Simulation summary

Calculations on Ag<sub>5</sub>As<sub>2</sub>CuS<sub>8</sub> (space group C2) with WC (remark: doubtful) yield a hole effective mass m<sub>h</sub>* harmonically averaged over directions of 0.278 m_e.
Calculations on orthorhombic Cd3SSeTe (space group Imm2, no. 44) with r2SCAN yield a calculated minimum direct energy gap of 0.948 eV.
With rVV10, we obtain for a 2D form of MnNb<sub>2</sub>S<sub>6</sub> (space group C2/m) (2L) (remark: not the ground state) a work function of 5.94 eV.
With HSE06, we obtain for C replacing P (site 2 of 2) in La<sub>4</sub>P<sub>3</sub>Sb (space group Pmmm) (1 out of 12) a calculated energy gap between occupied and unoccupied states of 0.000 eV.
With PBEsol, we obtain for Sb replacing Nb in CN<sub>4</sub>NbTa<sub>4</sub> (space group P3m1) (1 out of 4) an average DOS within approximately ±0.4 eV of the Fermi level of 0.319 states/eV per atom.
With PBEsol, we obtain for AlAs<sub>4</sub>BGa<sub>4</sub>Sb<sub>2</sub> (space group Cm) an empirical-model Hv of 6.580 GPa, a polycrystalline longitudinal elastic wave velocity v<sub>l</sub> of 4.938 km/s, an isotropic aggregate V<sub>S</sub> of 2.886 km/s and a Debye temperature derived from elastic moduli of 336.3 K.
With r2SCAN, we obtain for Cd<sub>3</sub>HgS<sub>4</sub> (space group Pm-3m) a mean atomic volume of 20.6 Å3/atom.
With PBEsol, we obtain for the (010) surface of Sc6Cu5Zn (space group Cmmm) (20.5 Å film) an average DOS within approximately ±0.2 eV of the Fermi level of 0.744 states/eV per atom.
With r2SCAN, we obtain for Ba4CaAg (space group P4/mmm) an average DOS within approximately ±0.2 eV of the Fermi level of 1.227 states/eV per atom.
With HSE06+D3(BJ), we obtain for Se replacing Cl (2-fold site) in H<sub>4</sub>CdCN<sub>2</sub>OCl<sub>2</sub> (space group P-1) (1 out of 8) a calculated largest energy gap near the Fermi level of 2.933 eV, a calculated energy gap between occupied and unoccupied states of 1.545 eV, a total spin magnetic moment of the cell of 1 μB and a largest local spin magnetic moment μ<sub>spin</sub> of 0.530 μB.
With PBEsol, we obtain for Cd replacing Pd (site 3 of 3) in Cu<sub>6</sub>Pd<sub>6</sub>Y (space group C2/m) (1 out of 12) a substitution energy E<sub>sub</sub> of 0.08 eV.
Calculations on CSi<sub>3</sub>Sn (space group R3m) with PET-OMat-S (machine-learned potential) yield a formation enthalpy of 0.45 eV per atom.
Calculations on a (010) film of Ba3IrO6 (about 12 Å thick (on the ordered crystal's own axes), with S for the outermost O) with HSE06 (remark: doubtful) yield a calculated bandgap of 0.27 eV.
Calculations on neutral Ge on the As site in As<sub>3</sub>GeRh<sub>6</sub>Sr (space group P-6m2) (33-atom supercell, referenced to the pure elements) with HSE06 (remark: doubtful: it includes the strain energy of another functional's geometry) yield a formation energy E<sub>f</sub> of -0.01 eV.
With PBEsol, we obtain for the (010) surface of Cs2SiH2F4 (space group C2/m) (8.8 Å film) a surface energy per unit area of 0.37 J m-2.
With N12-SX, we obtain for the FrScSe<sub>2</sub>(11-20) surface (space group P6<sub>3</sub>/mmc) (film 10.0 angstroms in thickness) an ionization potential (IP) of 4.06 eV.